Simulation summary

1. ErPt2Si2 in I4/mmm, neutral Pt vacancy: r²SCAN (remark: 4f moments left out) change of the net moment by a vacancy 0.00 μB
2. pyrochlore bismuth pyrostannate, V_O (q = 0): r²SCAN change of the net moment by a vacancy 0.00 μB